Within r2SCAN, near-interfacial V_O in an amorphous La$_{2}$O$_{3}$/SiO$_{2}$ bilayer, both layers amorphous (at a depth of 1.5 Å in amorphous SiO$_{2}$ from interface 2, with 1 La and 2 Si nearest neighbors) (remark: one site in one model; includes a wider rearrangement of the stack; not converged with the cell's size; the same calculation in HSE06 missed its lab check) is found to have an ε(+2/+1) − E$_{VBM}$, a-La$_{2}$O$_{3}$ of 1.58 eV and an ε(+1/0) − E$_{VBM}$, a-La$_{2}$O$_{3}$ of 2.00 eV.

Within r2SCAN, extra H atom at an interstitial site near the amorphous La$_{2}$O$_{3}$/amorphous HfO$_{2}$ interface (depth of 1.2 Å in amorphous La$_{2}$O$_{3}$ from interface 1, 1 O neighbor(s) in charge state +1, 3 La neighbor(s) in charge state -1) (remark: one site in one model; includes a wider rearrangement of the stack; not converged with the cell's size; the same calculation in HSE06 missed its lab check) is found to have an ε(+1/-1) − E$_{VBM}$, a-La$_{2}$O$_{3}$ of 2.27 eV.